DFT results

r²SCAN gives Sc2InO (P63/mmc) a volume of 17 Å³/atom.
r²SCAN predicts that GeIn$_2$S$_4$ (C2/m) has an energy of formation of -0.6 eV/atom.
Boltzmann equation in PET-MAD, on a structure that the potential relaxed and DFT didn't predicts that Cd$_2$MgSe$_3$ (Imm2) (temperature: 300) has a share of the lattice thermal conductivity that is tunnelling between modes at 300 K by the Boltzmann equation in a learned potential of 1.00 %, a share of the heat-carrying phonons' scattering that is by four-phonon collisions at 300 K by the Boltzmann equation in a learned potential of 20.0 %, a free path beyond which half of the heat is carried at 300 K by the Boltzmann equation in a learned potential of 150.6 nm, a lattice thermal conductivity along a at 300 K by the Boltzmann equation in a learned potential of 6.22 W/(m K), a lattice thermal conductivity along b at 300 K by the Boltzmann equation in a learned potential of 5.19 W/(m K) and a lattice thermal conductivity along c at 300 K by the Boltzmann equation in a learned potential of 5.72 W/(m K).
r²SCAN gives Ge$_3$La$_2$Ni$_4$Zn (P$\bar{4}$m2) a density of 7.74 g/cm³, an energy above competing phases of -5 meV/atom, a cohesive energy of 4.59 eV/atom and a states at Fermi level of 0.60 per eV per atom.
PBE0 with 35% exact exchange gives SrO3 (Aea2) (share: 35) a band gap by PBE0 with 35% exact exchange of 6.45 eV.
r2SCAN+rVV10 predicts that Al$_2$MgS$_4$ (R$\bar{3}$m) has a lattice thermal conductivity in its best direction at 300 K by the Boltzmann equation in r2SCAN of 25.32 W/(m K).
r2SCAN0 gives antifluorite Li$_2$O a calculated least direct gap of 8.54 eV, a density of 2.12 g/cm³ and an energy above competing phases of -758 meV/atom. Measurements on Li2O (Fm-3m) find a density of 2010 kg/m³ (298 K, theoretical density).
r²SCAN gives Ca$_2$GeO$_4$ (P2$_1$/c) a lattice thermal conductivity in its best direction at 300 K by the Boltzmann equation in r2SCAN of 2.47 W/(m K).
r2SCAN+rVV10 gives Cd$_4$SSe$_2$Te (I$\bar{4}$2m) (remark: with a line 87% as strong at 262 cm⁻¹) a frequency of the strongest infrared line of 173 cm⁻¹.
HSE06 gives NdMoO4 (P21/c) an energy of formation of -2.6 eV/atom.
r2SCAN+rVV10 predicts that Mn4H7 (P21/m) has a largest atomic moment of 3.71 μB, a magnetisation of 0.00 T and a lead of parallel spins over the best other order of -238 meV per magnetic atom.
r²SCAN gives Hf$_2$Mn$_3$Nb (Amm2) a volume of 17 Å³/atom.